Calculated properties

With HSE06 + spin-orbit coupling, we obtain for an AlxGa1−xN (x = 0.625)/AlxGa1−xN (x = 0.4375) heterostructure grown on GaN(0001) a CBM of the second layer relative to the first layer of -0.253 eV, a computed E_g(first layer) of 4.310 eV and a computed E_g(second layer) of 4.003 eV.
With r2SCAN+rVV10 with HSE06 band edges, we obtain for Ir(111)/rhombohedral trifluoride-type AlF3(01−12) a Schottky barrier Φ_n of 2.46 eV.
Calculations on Fm-3m KH(100) on F-43m ZnSe(100) with r2SCAN+rVV10 with HSE06 band edges yield a VBM of the film relative to the substrate of -1.16 eV and a CBM of the film relative to the substrate of 1.00 eV.
Calculations on the a-Al0.9B0.1O0.6N0.6/GaN insulator-semiconductor interface with dielectric-dependent PBE0 (remark: a learned potential made the glass) yield a computed E_g (insulator) of 4.980 eV.
Calculations on cubic ZrN(100) with a rhombohedral YOF(0001) overlayer with r2SCAN+rVV10 (remark: an idealized interface; this method failed its lab check) yield a reciprocal of the relaxed-ion interface capacitance per unit area of 0.0 m²/F and an excess equivalent oxide thickness Δt_eq with ions relaxed in the field of 0.0 angstrom.
Calculations on trigonal Nd2O2Se(01-11) with a L12 ThRh3(100) overlayer with r2SCAN+rVV10 yield a minimum atom–atom distance between film and substrate of 2.10 angstrom and an interfacial dipole energy of 1.48 eV.
Calculations on Ta(110)/bixbyite-type Sc2O3(110) with r2SCAN+rVV10 yield an equilibrium interfacial distance d_0 of 1.94 angstrom.
With r2SCAN+rVV10, we obtain for monoclinic CuAl(001) with a full-Heusler Co2FeAl(100) overlayer a work of separation W_sep of 4.90 J/m², a minimum atom–atom distance between film and substrate of 2.34 angstrom and a contact potential difference Φ(film) − Φ(substrate) of 0.20 eV.
With r²SCAN, we obtain for the a-Al2O3–crystalline Mo3Sc interface, with 4.5 interfacial O atoms per nm² (remark: a learned potential made the glass) a work function of the separated electrode of 3.575 eV and an unrelaxed work of adhesion of 2.722 J/m².
With r²SCAN, we obtain for crystalline MoNi on amorphous HfSiO4 (remark: a learned potential made the glass) a work function of the separated electrode of 4.342 eV and an unrelaxed work of adhesion of 1.847 J/m².
With r²SCAN, we obtain for NiSi(212)/Si(001) interface with interstitial H (1.69×10¹⁴ cm⁻²) (remark: a nearly equal site gives another shift; an idealized interface; this method failed its lab check) an n-type Schottky barrier height of 0.60 eV and a φ_B,p of 0.18 eV.
Calculations on C2221 BaNb2O6(010) on Cc Cu2GeS3(010) with r2SCAN+rVV10 yield a work of separation W_sep of 0.75 J/m², a minimum atom–atom distance between film and substrate of 1.84 angstrom and an interfacial dipole energy of -1.38 eV.
With r2SCAN+rVV10 with HSE06 band edges, we obtain for WTeS/WSe2 bilayer a CBM of the top layer relative to the bottom layer of -0.839 eV.
Calculations on a film of ZrVSi on Ge(001) with r²SCAN yield a γ_int of 0.48 J/m².
With r2SCAN+rVV10, we obtain for Ibam Ti6Ge5(010) on P63/mmc Ti2InN(0001) a work of separation W_sep of 4.00 J/m², a minimum atom–atom distance between film and substrate of 2.53 angstrom and a contact potential difference Φ(film) − Φ(substrate) of -0.01 eV.
Calculations on cubic InSb(110)/cubic CdTe(110) with HSE yield a VBM of the film relative to the substrate of 0.76 eV. When the interface of InSb with CdTe is measured, the valence band offset is 0.87 eV (in size, (100) face, room temperature deposit, not ordered, abrupt interface, soft X-ray photoemission).